DFT results

tetragonal Pu3Sn [P4mm] / HSE06 / near-Fermi-level density of states (DOS, window half-width ≈ 0.4 eV): 0.705 states/eV per atom / max. atomic spin moment ms: 5.211 Bohr magnetons
tetragonal Fe5GaIn2 [P4/mmm], at 20 GPa / GAM / near-Fermi-level density of states (DOS, window half-width ≈ 0.4 eV): 0.831 states/eV per atom / spin polarization near the Fermi level: -59.45 % / max. atomic spin moment ms: 2.872 Bohr magnetons
orthorhombic Nb2MoWPt2Al10 [Fmm2], at 10 GPa / SCAN+rVV10 / near-Fermi-level density of states (DOS, window half-width ≈ 0.4 eV): 0.395 states/eV per atom
Y5ZrZn6 [Immm] / r2SCAN / near-Fermi-level density of states (DOS, window half-width ≈ 0.4 eV): 0.774 states/eV per atom
monoclinic ordered Ge1.25Si1.75C [Pm], at 20 GPa / PBEsol / near-Fermi-level density of states (DOS, window half-width ≈ 0.4 eV): 0.173 states/eV per atom
trigonal ordered VSe1.75S0.25 [P3m1], NSP calculation / r2SCAN+D3(BJ) / near-Fermi-level density of states (DOS, window half-width ≈ 0.4 eV): 0.641 states/eV per atom / total energy referenced to the ferromagnetically initialised calculation: 143.6 meV per V atom
trigonal In2B4PSb5 [P3m1] / r2SCAN+rVV10 / near-Fermi-level density of states (DOS, window half-width ≈ 0.4 eV): 0.311 states/eV per atom
monoclinic Hf2ZrTiSe8 [P2], -1.6% (100) biaxial strain / optB88-vdW / near-Fermi-level density of states (DOS, window half-width ≈ 0.4 eV): 0.203 states/eV per atom
CoCuAl12 [R-3] / TM / near-Fermi-level density of states (DOS, window half-width ≈ 0.4 eV): 0.405 states/eV per atom
tetragonal CrZn3 [I4/mmm], opposite spins on successive (110) layers / HSE06 / near-Fermi-level density of states (DOS, window half-width ≈ 0.4 eV): 0.330 states/eV per atom / max. atomic spin moment ms: 3.728 Bohr magnetons
orthorhombic URuB4 [Cmmm] / PBEsol (remark: doubtful: the average over energy may be far from the value at the Fermi level itself, and can even change the other way) / near-Fermi-level density of states (DOS, window half-width ≈ 0.4 eV): 0.907 states/eV per atom
Ti3Au3Zn3Al2Ga [P-1], P-1 order with 67% unlike pairs / BEEF-vdW / near-Fermi-level density of states (DOS, window half-width ≈ 0.4 eV): 0.620 states/eV per atom
tetragonal IrGa4Al [I4/mcm] / N12 / near-Fermi-level density of states (DOS, window half-width ≈ 0.4 eV): 0.368 states/eV per atom
triclinic Pd4In3Sn3 [P-1] / r2SCAN+D3(BJ) / near-Fermi-level density of states (DOS, window half-width ≈ 0.4 eV): 0.346 states/eV per atom
trigonal Zr4S6SeTe [P3m1] / vdW-DF-cx / near-Fermi-level density of states (DOS, window half-width ≈ 0.4 eV): 0.243 states/eV per atom
Pd2AsTe3 [P-3m1] / WC / near-Fermi-level density of states (DOS, window half-width ≈ 0.4 eV): 0.419 states/eV per atom
SrRuFeO6 [P-31m] / r2SCAN (remark: not the ground state) / near-Fermi-level density of states (DOS, window half-width ≈ 0.4 eV): 0.401 states/eV per atom / spin polarization near the Fermi level: -22.65 % / max. atomic spin moment ms: 2.383 Bohr magnetons / relative energy vs. P312 ordering: 36.82 meV per atom
cubic ZnTi2O4 [Fd-3m], +1% (111) biaxial strain / r2SCAN / near-Fermi-level density of states (DOS, window half-width ≈ 0.4 eV): 0.575 states/eV per atom / energy relative to the unstrained structure: 1.435 meV per atom / average in-plane stress (tensile positive): 2.332 GPa
monoclinic MoReS4 [P21/m], at 2 GPa / rev-vdW-DF2 / near-Fermi-level density of states (DOS, window half-width ≈ 0.4 eV): 0.300 states/eV per atom
monoclinic ordered Ta0.25Nb0.75As [P21/m], at 3 GPa / rev-vdW-DF2 / near-Fermi-level density of states (DOS, window half-width ≈ 0.4 eV): 0.467 states/eV per atom
orthorhombic SrPdFeP2 [F222], in the SrPdFeAs2 lattice / PBEsol / near-Fermi-level density of states (DOS, window half-width ≈ 0.4 eV): 0.546 states/eV per atom / max. atomic spin moment ms: 2.133 Bohr magnetons
TaNbB4 [Cmmm] / r2SCAN+SOC / near-Fermi-level density of states (DOS, window half-width ≈ 0.4 eV): 0.304 states/eV per atom / relative energy vs. P6/mmm ordering: 0.167 meV per atom
tetragonal Y2Pd12BiSb [I4/mmm] / MS-PBEl / near-Fermi-level density of states (DOS, window half-width ≈ 0.4 eV): 0.441 states/eV per atom
monoclinic Ca2Sc3Se6 [C2/m], in the Ca2Sc3S6 lattice / r2SCAN / near-Fermi-level density of states (DOS, window half-width ≈ 0.4 eV): 0.267 states/eV per atom / G_Hill: 50.49 GPa / isotropic Young's modulus in the Voigt–Reuss–Hill (VRH) scheme: 128.0 GPa / Poisson's ratio (Voigt–Reuss–Hill average): 0.267 / longitudinal wave speed cL in a polycrystal: 5.727 km s⁻¹ / transverse wave speed cT in a polycrystalline solid: 3.227 km s⁻¹